Compound  Symmetry  System  Method  Remark  Result
beta-gallia  C2/m, #12  Sn_{Ga}-Zn_{Ga} associate, charge +1, spin 1/2, on the Ga site with 4 O at a mean 1.84 Å and the Ga site with 6 O at a mean 2.00 Å, about Cs symmetry, nucleus: O with 1 Zn at 2.02 Å and 2 Ga at 2.05 Å, with the most spin  r²SCAN on HSE06 geometries  -  ¹⁷O quadrupole coupling constant -11.4 MHz; ∫(ρ↑ − ρ↓) dV over the atom's Voronoi cell 0.750 electrons
In_i near the amorphous SiO₂/amorphous InGaZnO₄ interface, model 2  -  site in a-SiO₂ at 0.6 Å from interface no. 1, coordinated by 6 O in the +3 state and by 6 O in the +1 state  DFT-HSE06  one site in one model; this method missed its lab check  A_iso(115In) of the atom with the highest spin population, q = +2 11343.2 MHz